Computed values

formula & space group & case & method & remark & cleaving energy [J/m^2] \\
\hline
rhombohedral Hg₂PBr & R3m, rhombohedral & 2D slab, 2L & DFT (LDA) & - & 0.24 \\
rhombohedral ZnCl₂ & R-3m, rhombohedral & 2D slab, 2L & PET-OMat-S+D3(BJ) (machine-learned potential) & - & 0.22 \\
orthorhombic As & Cmce, orthorhombic & 2D slab, 3L & PBE+D3(BJ) & - & 0.67 \\
trigonal In₂SeS & P3m1, trigonal & 2D slab, 4L & PET-MAD-S 1.6+D3(BJ) (machine-learned potential) & - & 0.29 \\
Bi3SbS2TeSe3 & Cm & sheet, 1 layer & PET-MAD-S 1.6+D3(BJ) (machine-learned potential) & - & 0.36 \\
monoclinic GaTe & C2/m, monoclinic & 2D slab, 2L & PBE+D3 & doubtful: it includes the strain energy of another functional's geometry & 0.48 \\
monoclinic WMoS₂Se₂ & Pm, monoclinic & 2D slab, 2L & PET-OMAD-S+D3(BJ) (machine-learned potential) & - & 0.92 \\
rhombohedral GeCrTe₃ & R-3, rhombohedral & 2D slab, 2L & rev-vdW-DF2 & - & 0.33 \\
hexagonal Ga₂TeSe & P6₃mc, hexagonal & 2D slab, 2L & r2SCAN+D3(BJ) & - & 0.27 \\
monoclinic GeTe₃S & Cm, monoclinic & 2D slab, 2L & rev-vdW-DF2 & - & 0.37 \\